Formula, Symmetry, Case, Theory, Remark, Energy of formation [eV]
orthorhombic scandium germanide Sc5Ge3, "Fmmm, #69", "neutral v_Ge defect (9-fold site), in the germanium-rich limit, using a cell of 32 atoms", r2SCAN+D3(BJ)-ATM, -, 3.11
trigonal ordered In0.25Al0.75P0.5Sb0.5, "P3m1, #156", "neutral In_P defect (next to 3 Al and 1 In), 32-atom supercell, elemental reference states", SCAN, doubtful: it includes the strain energy of another functional's geometry, 2.61
triclinic ordered InP0.25As0.5Sb0.25, "P1, #1", "neutral v_In defect (next to 2 As and 2 Sb), 32-atom supercell, elemental reference states", HSE06 hybrid DFT, doubtful: it includes the strain energy of another functional's geometry, 2.94
monoclinic Sr-Ir-Ga compound Sr2IrGa2, "C2/m, #12", "neutral v_Ga defect (9-fold site), 30-atom supercell, elemental reference states", GGA-PBEsol, -, 1.33
CaPdO3, P6322, "neutral Ca interstitial, 30-atom cell, from the pure elements", MACE-MPA-0 (machine-learned potential), -, -4.51
tetragonal Ti-Ta-Nb-Ru compound Ti3Ta2NbRu6, "I4mm, #107", "neutral Ta_Ti defect (site 2 of 3), 24-atom supercell, elemental reference states", HSE06 hybrid DFT, doubtful: it includes the strain energy of another functional's geometry, 1.29
orthorhombic CdSiAsP, "I212121, #24", "neutral As_P defect, 32-atom supercell, elemental reference states", AM05, doubtful: it includes the strain energy of another functional's geometry, 0.18
triclinic ordered Sc3SiTe1.5Se0.5, "P-1, #2", "neutral Sc_Si defect, 36-atom supercell, elemental reference states", r2SCAN meta-GGA, "doubtful: the cell, or its vacuum, may be too small for this result", 4.04
trigonal ordered Hf0.6Zr0.4S1.8Se0.2, "P3m1, #156", "neutral v_S defect (site 8 of 9), 45-atom supercell, elemental reference states", SevenNet-l3i5 (machine-learned potential), doubtful: it includes the strain energy of another functional's geometry, 3.12
triclinic Hf-Cu-In compound HfCu8In3, "P1, #1", "neutral In_Cu defect (site 2 of 4), 36-atom supercell, elemental reference states", r2SCAN meta-GGA, -, 1.33
orthorhombic Cu2ZnSiSe2Te2, "Fmm2, #42", "neutral v_Se defect, 32-atom supercell, elemental reference states", PET-OMAD-S (machine-learned potential), -, 2.46
tetragonal Y4SiSe3, "I4/mmm, #139", "neutral v_Si defect, 32-atom supercell, elemental reference states", AM05, doubtful: it includes the strain energy of another functional's geometry, 2.52
rhombohedral Y2CS, "R-3m, #166", "neutral S_i defect, 28-atom supercell, elemental reference states", r2SCAN+D3(BJ)-ATM+SOC, -, 1.21
tetragonal Co-Pt-Ni compound Co2PtNi, "P4/mmm, #123", "neutral Co_Ni defect, 32-atom supercell, elemental reference states", GGA-PBEsol, -, 0.07
SnGeSi4, P3m1, "neutral Ge vacancy (next to 1 Ge and 3 Si), 36-atom cell, from the pure elements", BEEF-vdW, doubtful: it includes the strain energy of another functional's geometry, 0.01
orthorhombic La3Pt4Ge2Si2, "Immm, #71", "neutral v_Pt defect (4-fold site), 33-atom supercell, elemental reference states", GGA-PBEsol, -, 2.17
tetragonal Fe-Co-Ga compound FeCo4Ga3, "P4/mmm, #123", "neutral v_Co defect (14-fold site), 32-atom supercell, elemental reference states", r2SCAN+rVV10, doubtful, 1.06
CaH4SeO6, C2/c, "neutral O vacancy (next to 1 Se), 24-atom cell, from the pure elements", MACE-MPA-0 (machine-learned potential), -, 1.15
tetragonal Ba-Pt-Pd compound Ba4PtPd2, "I-42d, #122", "neutral Pd_Pt defect, 28-atom supercell, elemental reference states", r2SCAN meta-GGA, -, 0.68
cubic V-Al compound V15Al, "Pm-3m, #221", "neutral Va_V defect (site 2 of 4), in the vanadium-rich limit, using a cell of 32 atoms", TM, doubtful: it includes the strain energy of another functional's geometry, 2.43
orthorhombic niobium cobalt arsenide NbCoAs, "Pnma, #62", "neutral v_Co defect, 24-atom supercell, elemental reference states", r2SCAN meta-GGA, -, -0.01
trigonal Nb3AlC2N2, "P3m1, #156", "neutral v_N defect (next to 1 Al and 3 Nb), 32-atom supercell, elemental reference states", GGA-PBEsol, -, 2.47
cubic rhodium platinum germanide RhPtGe, "F-43m, #216", "neutral Rh_Ge defect, 24-atom supercell, elemental reference states", PET-OMat-S (machine-learned potential), -, 3.31
rhombohedral Ca-La-Ni compound Ca3LaNi8, "R3m, #160", "neutral v_Ni defect (site 1 of 4), 36-atom supercell, elemental reference states", HSE06 hybrid DFT, doubtful: it includes the strain energy of another functional's geometry, 1.27